Relaxed structures from a DFT study of N at the coincidence interface of Ir(111) with β-Si3N4(0001)

They can include metastable forms and reference structures, such as a clean host or a free molecule. Learned potentials proposed many of the starting structures, and made any amorphous part.

A slab (Ir125N97Si72, net moment 0.9 μB), relaxed in r2SCAN with the first 67 atoms held:
294
Lattice="13.5935 0 0 -6.7967 11.7723 0 0 0 34.08" pbc="T T F"
N 4.512 0.007 15.265
N 11.263 1.143 15.309
N 2.021 1.412 15.267
N 6.974 1.462 15.267
Si 5.238 1.579 15.294
N 4.63 4.959 15.343
N 0.153 5.286 15.309
N 8.916 5.365 15.309
N -2.256 8.92 15.267
N 1.944 9.202 15.343
N 6.962 9.406 15.343
Si -1.286 10.365 15.294
Si -4.009 11.622 15.294
Si -1.24 2.526 15.41
Si 9.57 3.73 15.41
Si -1.59 5.539 15.41
Si 5.612 6.444 15.424
Si 2.74 7.608 15.424
Si 5.184 9.514 15.424
N 11.308 3.931 15.517
N 4.512 7.856 15.495
Si 10.638 0.276 16.682
Si 7.883 1.437 16.733
Si 1.588 2.211 16.733
N 4.718 2.366 16.71
N 2.419 3.825 16.675
Si 4.221 4.007 16.731
Si 1.216 5.178 16.682
Si 8.479 6.34 16.682
N 6.784 6.451 16.665
N 2.16 6.59 16.665
N -4.545 8.058 16.675
Si -2.731 8.146 16.733
Si 7.99 9.528 16.731
Si 1.325 10.032 16.731
N -0.345 10.422 16.71
N 4.593 10.525 16.665
N -4.431 10.778 16.71
N 2.068 11.683 16.675
N -0.155 2.509 16.801
N 9.012 2.798 16.801
N -2.118 6.487 16.801
Ir 4.514 1.592 18.641
Ir 10.074 1.666 18.585
Ir 0.295 3.995 18.585
Ir 9.963 6.134 18.585
Ir -3.658 10.989 18.641
Ir -0.913 10.986 18.641
Ir -0.835 1.588 18.661
Ir 8.554 3.848 18.661
Ir 7.115 6.255 18.73
Ir -0.98 6.359 18.661
Ir 1.825 6.401 18.73
Ir 4.596 10.91 18.73
Ir 11.308 3.931 18.84
Ir 3.032 3.961 18.783
Ir 5.827 3.951 18.783
Ir 8.624 8.521 18.783
Ir 0.473 8.669 18.783
Ir 7.236 10.947 18.783
Ir 1.879 11.084 18.783
Ir 1.815 1.53 18.889
Ir 7.179 1.582 18.889
Ir 4.49 6.31 18.857
Ir 3.184 8.647 18.857
Ir 5.862 8.61 18.857
Ir -2.255 8.682 18.889
N 7.158 6.012 5.788
N 8.157 5.809 6.372
N -2.144 3.847 6.491
N 4.579 7.832 6.513
N -2.283 11.765 6.496
N 6.958 1.362 6.732
N 2.124 1.476 6.735
Si -1.022 2.416 6.681
Si 10.074 2.762 6.691
N 0.197 5.374 6.745
N -2.306 8.925 6.703
N 2.133 9.264 6.738
N 6.998 9.291 6.71
N 4.593 5.009 6.754
Si 5.525 6.329 6.833
Si 2.826 0.055 6.942
N 11.166 1.365 6.854
Si 5.406 9.3 6.942
Si -1.469 10.276 6.932
Si 5.374 1.459 6.951
Si -1.396 5.295 6.957
Si 2.891 7.865 6.97
Si -2.763 8.022 8.043
Si 1.545 10.137 8.049
Si 10.763 0.227 8.109
Si 7.954 1.409 8.084
Si 1.598 2.33 8.095
N 9.073 2.814 8.129
N 2.277 3.952 8.099
Si 4.027 4.158 8.067
Si 1.219 5.366 8.067
N -2.147 6.339 8.122
N -4.547 7.887 8.07
Si 7.997 9.34 8.056
N -0.245 10.35 8.126
N 4.74 10.371 8.123
N -4.505 10.737 8.148
N 2.232 11.767 8.075
N -0.166 2.448 8.191
N 4.709 2.473 8.159
Si 8.212 6.396 8.227
N 2.317 6.791 8.174
N 6.501 6.527 8.27
Si 9.548 3.741 9.527
N 11.326 3.914 9.525
N 8.771 5.366 9.523
N -2.271 11.765 9.527
N 11.332 1.016 9.591
N 2.035 1.451 9.603
N 7.01 1.476 9.591
Si 5.248 1.637 9.612
Si -1.222 2.458 9.581
N 4.525 4.964 9.607
N 0.225 5.42 9.582
Si -1.545 5.541 9.604
Si 2.718 7.701 9.631
N 4.491 7.906 9.581
N -2.25 8.841 9.56
N 1.973 9.301 9.584
N 7.025 9.357 9.573
Si 5.257 9.52 9.617
Si -1.234 10.301 9.594
Si -4.05 11.615 9.617
Si 5.495 6.428 9.662
N 9.046 0.017 11.026
Si 10.808 0.198 11.027
Si 8.014 1.461 11.005
Si 1.524 2.318 11.016
N -0.249 2.478 11.04
N 4.745 2.504 11.029
N 9.043 2.916 11.006
N 2.24 3.938 11.038
Si 4.002 4.124 11.026
Si 1.203 5.375 11.016
Si 8.302 6.228 11.018
N -2.064 6.399 11.034
N 9.032 7.844 11.001
Si -2.789 8.021 10.997
Si 7.998 9.293 11.015
Si 1.528 10.168 11.018
N -0.243 10.322 11.019
N 4.751 10.357 11.049
N -4.552 10.731 11.026
N 6.537 6.416 11.066
N 2.238 6.822 11.052
N 4.515 0.008 12.429
N 7.017 1.476 12.445
N 8.799 5.358 12.447
N -2.275 8.88 12.436
Si -1.245 10.338 12.447
N 11.321 1.052 12.465
N 2 1.441 12.455
Si 5.241 1.633 12.454
Si -1.241 2.494 12.484
Si 9.548 3.747 12.468
N 11.311 3.931 12.497
N 4.525 4.976 12.477
N 0.204 5.394 12.46
Si -1.56 5.547 12.486
Si 5.554 6.422 12.511
Si 2.747 7.67 12.497
N 4.511 7.857 12.508
N 2.012 9.289 12.465
N 7 9.312 12.462
Si 5.229 9.479 12.494
Si -4.05 11.599 12.456
N 9.048 0.001 13.938
Si 10.814 0.196 13.897
Si 8.014 1.452 13.879
Si 1.513 2.319 13.882
N -0.257 2.486 13.934
N 4.742 2.499 13.882
N 9.044 2.902 13.924
N 2.248 3.941 13.941
Si 4.027 4.119 13.91
Si 1.197 5.373 13.894
Si 8.321 6.226 13.892
N -2.049 6.41 13.931
N 6.562 6.424 13.929
N 2.247 6.8 13.923
N 9.033 7.854 13.928
Si -2.787 8.028 13.876
Si 7.987 9.306 13.904
Si 1.518 10.142 13.906
N -0.245 10.331 13.876
N 4.729 10.346 13.921
N -4.556 10.731 13.881
Ir 11.317 0.819 20.843
Ir 0.403 5.488 20.844
Ir 8.612 5.475 20.844
Ir 0.422 0.787 20.996
Ir 3.198 0.764 20.951
Ir 5.828 0.762 20.952
Ir 8.602 0.817 21.022
Ir -0.931 3.138 21.004
Ir 1.762 3.138 21.019
Ir 4.485 3.136 20.956
Ir 9.948 3.147 21.004
Ir 7.238 3.154 20.995
Ir -2.279 5.496 21.004
Ir 3.112 5.493 20.971
Ir 5.866 5.467 20.984
Ir -3.624 7.824 21.019
Ir -0.919 7.839 20.997
Ir 7.252 7.818 20.971
Ir 1.772 7.871 20.983
Ir 4.512 7.851 21.02
Ir -4.985 10.185 20.954
Ir 0.443 10.232 20.955
Ir 3.17 10.242 20.972
Ir 5.899 10.217 20.985
Ir -2.286 10.257 20.953
Ir 1.79 0 23.196
Ir 4.512 0.003 23.216
Ir 7.23 0.009 23.179
Ir 9.955 -0.001 23.189
Ir 0.422 2.351 23.202
Ir 3.149 2.354 23.18
Ir 5.869 2.363 23.197
Ir 8.591 2.372 23.204
Ir 11.303 2.352 23.187
Ir -0.918 4.71 23.184
Ir 1.793 4.722 23.189
Ir 4.499 4.707 23.186
Ir 7.221 4.724 23.196
Ir 9.948 4.72 23.185
Ir -2.273 7.059 23.204
Ir 0.449 7.069 23.196
Ir 3.142 7.075 23.193
Ir 5.869 7.054 23.193
Ir 8.582 7.062 23.19
Ir -3.639 9.418 23.178
Ir -0.92 9.421 23.196
Ir 1.795 9.436 23.186
Ir 4.526 9.426 23.194
Ir 7.243 9.414 23.186
Ir 5.867 11.762 23.195
Ir 1.791 1.57 25.412
Ir 4.506 1.572 25.39
Ir 7.227 1.578 25.413
Ir 9.952 1.58 25.392
Ir 12.665 1.572 25.403
Ir 0.427 3.929 25.391
Ir 3.143 3.927 25.394
Ir 5.871 3.931 25.4
Ir 8.589 3.933 25.403
Ir 11.309 3.928 25.403
Ir -0.921 6.281 25.403
Ir 1.788 6.282 25.404
Ir 4.51 6.282 25.403
Ir 7.235 6.279 25.404
Ir 9.953 6.277 25.393
Ir -2.28 8.638 25.413
Ir 0.435 8.637 25.401
Ir 3.154 8.639 25.401
Ir 5.874 8.636 25.402
Ir 8.597 8.629 25.395
Ir -3.639 10.988 25.39
Ir -0.924 10.999 25.39
Ir 1.797 11.002 25.395
Ir 4.513 10.998 25.404
Ir 7.229 10.991 25.4
Ir 0.436 0.785 27.582
Ir 3.156 0.786 27.575
Ir 5.869 0.786 27.576
Ir 8.59 0.795 27.574
Ir 11.304 0.787 27.575
Ir -0.929 3.146 27.576
Ir 1.787 3.139 27.573
Ir 4.513 3.146 27.56
Ir 7.228 3.144 27.579
Ir 9.953 3.146 27.577
Ir -2.284 5.492 27.577
Ir 0.438 5.495 27.576
Ir 3.149 5.498 27.569
Ir 5.871 5.494 27.576
Ir 8.591 5.501 27.576
Ir -3.638 7.85 27.573
Ir 7.231 7.848 27.569
Ir -0.926 7.855 27.579
Ir 1.789 7.852 27.575
Ir 4.512 7.853 27.576
Ir -5.007 10.206 27.56
Ir -2.285 10.209 27.578
Ir 0.437 10.205 27.56
Ir 3.154 10.209 27.569
Ir 5.875 10.21 27.575

A slab (Ir125N96Si72), relaxed in r2SCAN with the first 67 atoms held:
293
Lattice="13.5935 0 0 -6.7967 11.7723 0 0 0 34.08" pbc="T T F"
N 4.512 0.007 15.265
N 11.263 1.143 15.309
N 2.021 1.412 15.267
N 6.974 1.462 15.267
Si 5.238 1.579 15.294
N 4.63 4.959 15.343
N 0.153 5.286 15.309
N 8.916 5.365 15.309
N -2.256 8.92 15.267
N 1.944 9.202 15.343
N 6.962 9.406 15.343
Si -1.286 10.365 15.294
Si -4.009 11.622 15.294
Si -1.24 2.526 15.41
Si 9.57 3.73 15.41
Si -1.59 5.539 15.41
Si 5.612 6.444 15.424
Si 2.74 7.608 15.424
Si 5.184 9.514 15.424
N 11.308 3.931 15.517
N 4.512 7.856 15.495
Si 10.638 0.276 16.682
Si 7.883 1.437 16.733
Si 1.588 2.211 16.733
N 4.718 2.366 16.71
N 2.419 3.825 16.675
Si 4.221 4.007 16.731
Si 1.216 5.178 16.682
Si 8.479 6.34 16.682
N 6.784 6.451 16.665
N 2.16 6.59 16.665
N -4.545 8.058 16.675
Si -2.731 8.146 16.733
Si 7.99 9.528 16.731
Si 1.325 10.032 16.731
N -0.345 10.422 16.71
N 4.593 10.525 16.665
N -4.431 10.778 16.71
N 2.068 11.683 16.675
N -0.155 2.509 16.801
N 9.012 2.798 16.801
N -2.118 6.487 16.801
Ir 4.514 1.592 18.641
Ir 10.074 1.666 18.585
Ir 0.295 3.995 18.585
Ir 9.963 6.134 18.585
Ir -3.658 10.989 18.641
Ir -0.913 10.986 18.641
Ir -0.835 1.588 18.661
Ir 8.554 3.848 18.661
Ir 7.115 6.255 18.73
Ir -0.98 6.359 18.661
Ir 1.825 6.401 18.73
Ir 4.596 10.91 18.73
Ir 11.308 3.931 18.84
Ir 3.032 3.961 18.783
Ir 5.827 3.951 18.783
Ir 8.624 8.521 18.783
Ir 0.473 8.669 18.783
Ir 7.236 10.947 18.783
Ir 1.879 11.084 18.783
Ir 1.815 1.53 18.889
Ir 7.179 1.582 18.889
Ir 4.49 6.31 18.857
Ir 3.184 8.647 18.857
Ir 5.862 8.61 18.857
Ir -2.255 8.682 18.889
N -2.083 3.882 6.443
N 4.532 0.001 6.497
N 7.572 5.837 6.458
N 4.711 7.784 6.518
Si -0.871 2.391 6.609
N 6.979 1.345 6.716
N 2.137 1.473 6.737
N 0.26 5.351 6.728
N -2.282 8.93 6.691
N 7.059 9.422 6.694
N 4.764 4.999 6.795
N 2.223 9.215 6.769
Si 2.844 0.048 6.946
N 11.219 1.405 6.921
Si 5.396 1.468 6.941
Si -1.332 5.348 6.928
Si 5.891 6.213 6.855
Si 5.478 9.264 6.925
Si -1.446 10.279 6.92
Si 3.043 7.835 6.983
Si 10.376 2.853 7.136
Si 8.114 6.389 8.021
N -4.536 7.881 8.05
Si -2.784 8.029 8.02
Si 8.027 9.338 8.047
Si 1.58 10.103 8.035
Si 10.799 0.171 8.129
Si 7.961 1.367 8.067
Si 1.653 2.34 8.102
N 9.051 2.828 8.142
N 2.339 3.959 8.088
Si 4.101 4.179 8.074
Si 1.281 5.37 8.062
N -2.103 6.349 8.094
N -0.216 10.346 8.113
N 4.771 10.35 8.117
N 2.266 11.753 8.061
N -0.122 2.461 8.187
N 4.735 2.466 8.164
N 2.373 6.779 8.18
N -4.462 10.739 8.163
N 6.473 6.707 8.434
N 11.303 3.89 9.448
N 8.729 5.384 9.474
N -2.237 8.838 9.548
N -2.243 11.762 9.536
N 11.354 1 9.595
N 2.065 1.455 9.611
N 7.033 1.466 9.581
Si 5.267 1.631 9.611
Si -1.2 2.44 9.57
Si 9.483 3.809 9.556
N 4.538 4.975 9.635
N 0.242 5.407 9.566
Si -1.529 5.543 9.572
Si 2.711 7.71 9.638
N 1.961 9.301 9.589
N 7.035 9.387 9.577
Si 5.27 9.522 9.621
Si -1.214 10.29 9.582
Si -4.021 11.611 9.622
Si 5.461 6.475 9.728
N 4.455 7.94 9.653
N 9.056 0.019 11.028
Si 10.818 0.192 11.036
Si 8.022 1.458 11.002
Si 1.538 2.318 11.016
N -0.244 2.481 11.036
N 4.76 2.502 11.03
N 9.034 2.926 11.009
N 2.246 3.937 11.046
Si 4.013 4.124 11.033
Si 1.208 5.373 11.013
Si 8.28 6.24 10.966
N -2.059 6.386 11.011
N 9.036 7.85 10.996
Si -2.791 8.019 10.977
Si 8.003 9.297 11.008
Si 1.529 10.169 11.017
N -0.237 10.323 11.02
N -4.536 10.733 11.032
N 6.526 6.432 11.116
N 2.226 6.824 11.06
N 4.761 10.364 11.06
N 4.519 0.007 12.437
N 7.022 1.474 12.444
N 8.796 5.369 12.426
N -2.267 8.87 12.428
Si -1.243 10.333 12.442
N 11.322 1.056 12.469
N 2.001 1.44 12.459
Si 5.246 1.63 12.454
Si -1.242 2.497 12.479
Si 9.541 3.763 12.466
N 11.309 3.931 12.48
N 4.521 4.975 12.491
N 0.204 5.387 12.457
Si -1.559 5.547 12.473
Si 5.554 6.423 12.537
Si 2.746 7.671 12.499
N 4.508 7.858 12.538
N 2.014 9.292 12.468
N 7.004 9.318 12.465
Si 5.232 9.477 12.496
Si -4.045 11.598 12.458
N 9.05 0.003 13.944
Si 10.816 0.196 13.896
Si 8.016 1.454 13.876
Si 1.512 2.319 13.88
N -0.259 2.488 13.934
N 4.743 2.496 13.885
N 9.044 2.908 13.924
N 2.246 3.939 13.95
Si 4.025 4.116 13.911
Si 1.195 5.374 13.89
Si 8.324 6.226 13.878
N -2.047 6.407 13.927
N 6.567 6.424 13.948
N 2.242 6.8 13.928
N 9.036 7.854 13.932
Si -2.785 8.027 13.868
Si 7.989 9.306 13.9
Si 1.517 10.143 13.903
N -0.245 10.33 13.878
N 4.731 10.348 13.927
N -4.553 10.731 13.886
Ir 11.318 0.819 20.844
Ir 0.403 5.488 20.845
Ir 8.612 5.475 20.845
Ir 0.423 0.787 20.996
Ir 3.198 0.764 20.951
Ir 5.829 0.762 20.952
Ir 8.602 0.817 21.021
Ir -0.931 3.137 21.003
Ir 1.762 3.138 21.019
Ir 4.486 3.136 20.956
Ir 9.948 3.147 21.003
Ir 7.238 3.154 20.995
Ir -2.279 5.496 21.003
Ir 3.112 5.493 20.97
Ir 5.866 5.466 20.984
Ir -3.623 7.824 21.019
Ir -0.919 7.839 20.997
Ir 7.252 7.817 20.97
Ir 1.772 7.871 20.982
Ir 4.512 7.851 21.02
Ir -4.984 10.185 20.953
Ir 0.443 10.232 20.955
Ir 3.171 10.243 20.971
Ir 5.9 10.216 20.985
Ir -2.286 10.257 20.953
Ir 1.791 -0.001 23.196
Ir 4.513 0.003 23.216
Ir 7.231 0.009 23.178
Ir 0.423 2.35 23.202
Ir 3.149 2.354 23.179
Ir 5.87 2.362 23.197
Ir 8.591 2.371 23.204
Ir 11.304 2.352 23.187
Ir -0.918 4.709 23.184
Ir 1.794 4.721 23.188
Ir 4.5 4.707 23.186
Ir 7.221 4.724 23.196
Ir 9.948 4.719 23.184
Ir -2.273 7.059 23.203
Ir 0.449 7.069 23.196
Ir 3.143 7.075 23.193
Ir 5.87 7.054 23.192
Ir 8.582 7.062 23.189
Ir -3.638 9.418 23.178
Ir -0.92 9.42 23.196
Ir 1.795 9.435 23.186
Ir 4.526 9.425 23.194
Ir 7.243 9.414 23.186
Ir 3.159 11.771 23.188
Ir 5.868 11.762 23.195
Ir 1.791 1.57 25.412
Ir 4.506 1.571 25.39
Ir 7.228 1.578 25.412
Ir 9.953 1.58 25.392
Ir 12.666 1.572 25.403
Ir 0.428 3.928 25.391
Ir 3.143 3.927 25.393
Ir 5.871 3.93 25.4
Ir 8.59 3.933 25.403
Ir 11.309 3.928 25.403
Ir -0.921 6.28 25.403
Ir 1.788 6.281 25.404
Ir 4.511 6.282 25.402
Ir 7.236 6.278 25.404
Ir 9.953 6.277 25.393
Ir -2.279 8.637 25.412
Ir 0.436 8.636 25.4
Ir 3.154 8.639 25.401
Ir 5.874 8.635 25.402
Ir 8.598 8.629 25.394
Ir -3.638 10.987 25.39
Ir -0.924 10.998 25.39
Ir 1.798 11.001 25.395
Ir 4.514 10.998 25.404
Ir 7.23 10.991 25.4
Ir 0.436 0.785 27.581
Ir 3.156 0.786 27.575
Ir 5.87 0.786 27.576
Ir 8.591 0.794 27.574
Ir 11.305 0.787 27.574
Ir -0.929 3.146 27.576
Ir 1.787 3.139 27.572
Ir 4.513 3.146 27.559
Ir 7.228 3.143 27.578
Ir 9.954 3.146 27.577
Ir -2.284 5.491 27.576
Ir 0.439 5.495 27.575
Ir 3.15 5.498 27.569
Ir 5.871 5.494 27.576
Ir 8.591 5.501 27.575
Ir -3.638 7.849 27.573
Ir 7.232 7.848 27.568
Ir -0.926 7.855 27.578
Ir 1.79 7.852 27.575
Ir 4.513 7.852 27.576
Ir -5.006 10.206 27.56
Ir -2.284 10.209 27.577
Ir 0.438 10.204 27.559
Ir 3.155 10.208 27.568
Ir 5.876 10.209 27.575

A slab (Ir125N97Si72, net moment 1 μB), relaxed in r2SCAN with the first 67 atoms held:
294
Lattice="13.5935 0 0 -6.7967 11.7723 0 0 0 34.08" pbc="T T F"
N 4.512 0.007 15.265
N 11.263 1.143 15.309
N 2.021 1.412 15.267
N 6.974 1.462 15.267
Si 5.238 1.579 15.294
N 4.63 4.959 15.343
N 0.153 5.286 15.309
N 8.916 5.365 15.309
N -2.256 8.92 15.267
N 1.944 9.202 15.343
N 6.962 9.406 15.343
Si -1.286 10.365 15.294
Si -4.009 11.622 15.294
Si -1.24 2.526 15.41
Si 9.57 3.73 15.41
Si -1.59 5.539 15.41
Si 5.612 6.444 15.424
Si 2.74 7.608 15.424
Si 5.184 9.514 15.424
N 11.308 3.931 15.517
N 4.512 7.856 15.495
Si 10.638 0.276 16.682
Si 7.883 1.437 16.733
Si 1.588 2.211 16.733
N 4.718 2.366 16.71
N 2.419 3.825 16.675
Si 4.221 4.007 16.731
Si 1.216 5.178 16.682
Si 8.479 6.34 16.682
N 6.784 6.451 16.665
N 2.16 6.59 16.665
N -4.545 8.058 16.675
Si -2.731 8.146 16.733
Si 7.99 9.528 16.731
Si 1.325 10.032 16.731
N -0.345 10.422 16.71
N 4.593 10.525 16.665
N -4.431 10.778 16.71
N 2.068 11.683 16.675
N -0.155 2.509 16.801
N 9.012 2.798 16.801
N -2.118 6.487 16.801
Ir 4.514 1.592 18.641
Ir 10.074 1.666 18.585
Ir 0.295 3.995 18.585
Ir 9.963 6.134 18.585
Ir -3.658 10.989 18.641
Ir -0.913 10.986 18.641
Ir -0.835 1.588 18.661
Ir 8.554 3.848 18.661
Ir 7.115 6.255 18.73
Ir -0.98 6.359 18.661
Ir 1.825 6.401 18.73
Ir 4.596 10.91 18.73
Ir 11.308 3.931 18.84
Ir 3.032 3.961 18.783
Ir 5.827 3.951 18.783
Ir 8.624 8.521 18.783
Ir 0.473 8.669 18.783
Ir 7.236 10.947 18.783
Ir 1.879 11.084 18.783
Ir 1.815 1.53 18.889
Ir 7.179 1.582 18.889
Ir 4.49 6.31 18.857
Ir 3.184 8.647 18.857
Ir 5.862 8.61 18.857
Ir -2.255 8.682 18.889
N 7.156 5.989 5.792
N 8.152 5.78 6.379
N -2.14 3.85 6.493
N 4.581 7.832 6.513
N -2.282 11.765 6.496
N 6.959 1.363 6.731
N 2.124 1.475 6.736
Si -1.022 2.418 6.681
Si 10.075 2.773 6.697
N 0.2 5.376 6.745
N -2.305 8.925 6.703
N 2.134 9.264 6.738
N 6.998 9.292 6.709
N 4.593 5.01 6.755
Si 5.527 6.329 6.833
Si 2.827 0.054 6.942
N 11.162 1.371 6.855
Si 5.407 9.301 6.941
Si -1.468 10.276 6.932
Si 5.375 1.46 6.95
Si -1.393 5.298 6.957
Si 2.892 7.865 6.97
Si -2.763 8.021 8.043
Si 1.546 10.137 8.049
Si 10.762 0.229 8.108
Si 7.954 1.41 8.085
Si 1.598 2.329 8.095
N 9.071 2.818 8.131
N 2.278 3.952 8.099
Si 4.027 4.158 8.067
Si 1.221 5.367 8.067
N -2.145 6.339 8.122
N -4.546 7.883 8.067
Si 7.998 9.338 8.055
N -0.245 10.35 8.126
N 4.741 10.373 8.122
N -4.505 10.736 8.148
N 2.231 11.768 8.074
N -0.166 2.449 8.191
N 4.709 2.473 8.159
Si 8.212 6.392 8.225
N 2.318 6.791 8.174
N 6.502 6.529 8.271
Si 9.548 3.743 9.53
N 11.326 3.915 9.525
N 8.771 5.366 9.525
N -2.271 11.765 9.527
N 11.332 1.017 9.591
N 2.035 1.451 9.603
N 7.01 1.476 9.591
Si 5.248 1.637 9.612
Si -1.222 2.459 9.582
N 4.526 4.964 9.608
N 0.225 5.419 9.582
Si -1.544 5.542 9.604
Si 2.719 7.702 9.631
N 4.491 7.907 9.581
N -2.25 8.841 9.56
N 1.973 9.301 9.584
N 7.025 9.357 9.573
Si 5.258 9.52 9.616
Si -1.234 10.301 9.594
Si -4.05 11.615 9.617
Si 5.496 6.429 9.662
N 9.046 0.017 11.025
Si 10.808 0.198 11.027
Si 8.014 1.461 11.005
Si 1.525 2.318 11.016
N -0.249 2.478 11.04
N 4.745 2.504 11.029
N 9.043 2.916 11.007
N 2.241 3.938 11.038
Si 4.003 4.124 11.026
Si 1.203 5.375 11.016
Si 8.302 6.229 11.018
N -2.064 6.399 11.034
N 9.033 7.844 11.001
Si -2.789 8.022 10.997
Si 7.998 9.293 11.015
Si 1.528 10.168 11.018
N -0.243 10.322 11.019
N 4.751 10.358 11.049
N -4.552 10.731 11.026
N 6.537 6.417 11.066
N 2.238 6.823 11.051
N 4.515 0.008 12.429
N 7.017 1.476 12.445
N 8.799 5.359 12.447
N -2.275 8.88 12.436
Si -1.245 10.338 12.447
N 11.321 1.052 12.465
N 2 1.441 12.455
Si 5.241 1.633 12.454
Si -1.241 2.494 12.484
Si 9.548 3.747 12.469
N 11.311 3.931 12.497
N 4.525 4.976 12.477
N 0.205 5.394 12.46
Si -1.56 5.548 12.486
Si 5.554 6.423 12.511
Si 2.747 7.67 12.497
N 4.511 7.857 12.508
N 2.012 9.289 12.465
N 7 9.312 12.462
Si 5.229 9.479 12.493
Si -4.05 11.599 12.456
N 9.048 0.001 13.938
Si 10.814 0.197 13.897
Si 8.014 1.452 13.879
Si 1.513 2.319 13.882
N -0.257 2.486 13.934
N 4.742 2.499 13.882
N 9.044 2.902 13.924
N 2.248 3.941 13.941
Si 4.028 4.119 13.91
Si 1.197 5.374 13.894
Si 8.321 6.226 13.892
N -2.049 6.41 13.931
N 6.563 6.424 13.929
N 2.247 6.8 13.923
N 9.033 7.854 13.928
Si -2.787 8.028 13.876
Si 7.987 9.306 13.904
Si 1.518 10.142 13.906
N -0.244 10.331 13.876
N 4.729 10.346 13.921
N -4.556 10.731 13.881
Ir 11.317 0.819 20.843
Ir 0.403 5.488 20.844
Ir 8.612 5.475 20.844
Ir 0.422 0.787 20.996
Ir 3.198 0.764 20.951
Ir 5.828 0.762 20.952
Ir 8.602 0.817 21.022
Ir -0.931 3.138 21.004
Ir 1.762 3.138 21.019
Ir 4.485 3.136 20.956
Ir 9.948 3.147 21.004
Ir 7.238 3.154 20.995
Ir -2.279 5.496 21.004
Ir 3.112 5.493 20.971
Ir 5.866 5.467 20.984
Ir -3.624 7.824 21.019
Ir -0.919 7.839 20.997
Ir 7.252 7.818 20.971
Ir 1.772 7.871 20.983
Ir 4.512 7.851 21.02
Ir -4.985 10.185 20.954
Ir 0.443 10.232 20.955
Ir 3.17 10.242 20.972
Ir 5.899 10.217 20.985
Ir -2.286 10.257 20.953
Ir 1.79 0 23.196
Ir 4.512 0.003 23.216
Ir 7.23 0.009 23.179
Ir 9.955 -0.001 23.189
Ir 0.422 2.351 23.202
Ir 3.149 2.354 23.18
Ir 5.869 2.363 23.197
Ir 8.591 2.372 23.204
Ir 11.303 2.352 23.187
Ir -0.918 4.71 23.184
Ir 1.793 4.722 23.189
Ir 4.499 4.707 23.186
Ir 7.221 4.724 23.196
Ir 9.948 4.72 23.185
Ir -2.273 7.059 23.204
Ir 0.449 7.069 23.196
Ir 3.142 7.075 23.193
Ir 5.869 7.054 23.193
Ir 8.582 7.062 23.19
Ir -3.639 9.418 23.178
Ir -0.92 9.421 23.196
Ir 1.795 9.436 23.186
Ir 4.526 9.426 23.194
Ir 7.243 9.414 23.186
Ir 5.867 11.762 23.195
Ir 1.791 1.57 25.412
Ir 4.506 1.572 25.39
Ir 7.227 1.578 25.413
Ir 9.952 1.581 25.392
Ir 12.665 1.572 25.403
Ir 0.427 3.929 25.391
Ir 3.142 3.927 25.394
Ir 5.871 3.931 25.4
Ir 8.589 3.933 25.403
Ir 11.309 3.928 25.403
Ir -0.921 6.281 25.403
Ir 1.788 6.282 25.404
Ir 4.51 6.282 25.403
Ir 7.235 6.279 25.404
Ir 9.953 6.277 25.393
Ir -2.28 8.638 25.413
Ir 0.435 8.637 25.401
Ir 3.154 8.639 25.401
Ir 5.874 8.636 25.402
Ir 8.597 8.629 25.395
Ir -3.639 10.988 25.39
Ir -0.924 10.999 25.39
Ir 1.797 11.002 25.395
Ir 4.513 10.998 25.404
Ir 7.229 10.991 25.4
Ir 0.436 0.785 27.582
Ir 3.156 0.786 27.575
Ir 5.869 0.786 27.576
Ir 8.59 0.795 27.574
Ir 11.304 0.787 27.575
Ir -0.929 3.146 27.576
Ir 1.787 3.139 27.573
Ir 4.513 3.146 27.56
Ir 7.228 3.144 27.579
Ir 9.953 3.146 27.577
Ir -2.284 5.492 27.577
Ir 0.438 5.495 27.576
Ir 3.149 5.498 27.569
Ir 5.871 5.494 27.576
Ir 8.591 5.501 27.576
Ir -3.638 7.85 27.573
Ir 7.231 7.848 27.569
Ir -0.926 7.855 27.579
Ir 1.789 7.852 27.575
Ir 4.512 7.853 27.576
Ir -5.007 10.206 27.56
Ir -2.285 10.209 27.578
Ir 0.437 10.205 27.56
Ir 3.154 10.209 27.569
Ir 5.875 10.21 27.575
